Simulation summary

La<sub>2</sub>SrTe<sub>4</sub> in #122 was studied in HSE06, where its calculated band gap equals 1.9 eV.
Be<sub>10</sub>Au<sub>5</sub>Rh<sub>7</sub> in #38 was studied in r²SCAN, where its shear modulus equals 74 GPa and its Young's modulus equals 196 GPa.
Within r²SCAN, ScB<sub>3</sub>C<sub>3</sub> in #189 is found to have a formation energy of -0.4 eV per atom.
SnHf<sub>2</sub> in #139 was studied in r²SCAN, where its magnetic moment equals 0.0 μB per atom.